Computed values

Task: estimate the PW91 result for the (110) surface of Mo in Im-3m (13.4 Å film).
Answer: density of states within about 0.2 eV of the Fermi energy 0.836 states/eV per atom